- CdGaAsS in R3m: PET-MAD-S 1.6 (machine-learned potential) cell volume per atom 24.0 Å³/atom
- orthorhombic CaMg$_2$AsP in Cmmm: PBEsol cell volume per atom 21.8 Å³/atom